Simulation summary

Cu2HgGeS2Te2 in Fmm2
functional: LAK
remark: doubtful: it includes the strain energy of another functional's geometry
E_f: -0.21 eV/atom

VRuAuZn in F-43m
functional: MACE-MPA-0 (machine-learned potential)
E_f: -0.02 eV/atom

NiAgCu2 in I-4m2
functional: vdW-DF
E_f: 0.15 eV/atom

Ti2TaN3 in I4/mmm
functional: DFT (PBEsol)
E_f: -1.68 eV/atom

Hg4Zn2S3Se3 in P3m1
functional: MACE-MPA-0 (machine-learned potential)
E_f: -0.33 eV/atom

VCu2Pd in I4/mmm
functional: r2SCAN+SOC
E_f: -0.08 eV/atom

SrCuAg in P-6m2
functional: HSE06 hybrid DFT
remark: doubtful: it includes the strain energy of another functional's geometry
E_f: -0.14 eV/atom

Ba4LiZn in P4/mmm
functional: r2SCAN+SOC
E_f: -0.05 eV/atom

K2Pd3Se4 in Fmmm
functional: DFT (PBEsol)
E_f: -0.69 eV/atom

SrCu2 in I41/amd
functional: r2SCAN meta-GGA
E_f: -0.03 eV/atom

BaBiAsO6 in P312
functional: r2SCAN meta-GGA
E_f: -1.68 eV/atom

SrN3Cl in P2_1/m
functional: r2SCAN+D3(BJ)
E_f: -1.09 eV/atom